Simulation summary

Within r²SCAN+rVV10, for one domain at 0 K, I4Li2Zn (Pmn21) is found to have an unsigned longitudinal piezoelectric modulus d in the c direction of 7.6 pC/N.